First-principles data

Task: estimate the r²SCAN result for FeMnCaGe2 (I-4m2).
Answer: ρ 5.47 g/cm^3, energy above the lowest-energy combination of other phases 54 meV per atom, cohesive energy 3.93 eV/atom and DOS at the Fermi level 0.24 per eV per atom

Task: estimate the r²SCAN result for WFeB (Pnma).
Answer: ρ 13.28 g/cm^3, energy above the lowest-energy combination of other phases 11 meV per atom, cohesive energy 6.58 eV/atom and DOS at the Fermi level 0.57 per eV per atom

Task: estimate the r²SCAN result for Ag5YSr2S6 (C2/m).
Answer: ρ 5.34 g/cm^3, energy above the lowest-energy combination of other phases -4 meV per atom and cohesive energy 4.05 eV/atom

Q: What does r²SCAN give for Bi2Ru2O7 (Fd-3m) (no spin)?
A: The ρ is 8.94 g/cm^3, the cohesive energy is 4.58 eV/atom and the DOS at the Fermi level is 0.164 per eV per atom.